First-principles data

Task: estimate the BEEF-vdW result for the Mg₂Rh₂Zn(101) surface (space group P4/mbm, no. 127) (13.2 Å film).
Answer: computed VBM–CBM gap 0.00 eV

Task: estimate the PET-OMat-S (machine-learned potential) result for a Zr_Nb center in NbRuCo₄ (space group F4̄3m, no. 216) (1 in 4).
Answer: substitution energy -0.60 eV